Calculated properties

## NaLiSc2Te4 (space group P4/mmm)
AM05 results
volume: 25.9 Å³/atom